{"compound": "hydroxylated monoclinic HfO2(-111) surface (2.3 terminal OH/nm², 2.3 bridging OH/nm²)", "system": "Hf atom (in Cl3Hf; bonded to 3 Cl, and to 3 O of the surface) of the adsorbed product of the step O-H* + HfCl4 → O-HfCl3* + HCl, areal coverage of 0.76 per square nanometer", "method": "r2SCAN ΔSCF on r2SCAN+rVV10 geometries", "remark": "its lab check passed, but had no case like this; its calibration, in a metal, may not carry over; the product may have lower forms; less sure for a transition metal in a compound", "Hf 4f7/2 BE (vs. E_vac of the adsorbate-free surface, one-point calibration to experiment) [eV]": 21.97}